DFT results

Formula  Case  Theory  Remark  Stable charge state across the band gap of bixbyite In₂O₃ [e]
Sn_In-H complex near the amorphous Al₂O₃/bixbyite In₂O₃(001) interface  in the bixbyite In₂O₃ region, d = 0.9 Å from interface 1  r2SCAN  one site in one model; shallow levels aren't counted  2